- Ru4Pt(10-10) surface (P63/mmc), 9.4 Å thick layer: HSE06 density of states within about 0.2 eV of the Fermi level 0.883 states/eV per atom
- ThOPo (P4/nmm), As incorporated on the Po sublattice, 1 out of 8: HSE06 calculated widest gap near the Fermi level 0.501 eV, calculated gap between filled and empty levels 0.000 eV
- YCu4Zn2(101) surface (I4/mmm), 11.6 Å thick layer: PET-MAD-S 1.6 (machine-learned potential) surface energy 1.57 J/m2
- KAuCl2 (C2/m): GAM calculated smallest direct gap 3.664 eV
- UPS (P4/nmm), Sb incorporated on the S sublattice, with 12.5% antimony: HSE06 net spin moment of the cell 16.61 μB, largest spin moment on one atom 1.902 μB
- HfTiTe4 (Imma), (110) surface, 5.5 Å film: r2SCAN ionization potential 5.26 eV
- Pb2TiNbO6 (P4/mmm): r²SCAN+SOC density of states within about 0.4 eV of the Fermi level 0.314 states/eV per atom
- Mn2Ge(10-10) surface (P63/mmc), 3.6 Å thick layer: r2SCAN (remark: doubtful) work function 4.22 eV